Simulation summary

When the [WCl5(H2O)] species in an aqueous medium (octahedral, spin multiplicity 2) is calculated with ωB97M-V/SMD//B3LYP-D4 with no outer waters, the lowest Wiberg bond order from W to Cl is 0.78, the highest Wiberg bond order from W to Cl is 0.96 and the Wiberg bond order from W to water is 0.38.

When [WCl6]⁻(aq) (octahedral, spin multiplicity 2) is calculated with ωB97M-V/SMD//B3LYP-D4 with no outer waters (remark: a structure keeps a stray imaginary mode), the lowest Wiberg bond order from W to Cl is 0.78 and the highest Wiberg bond order from W to Cl is 0.80.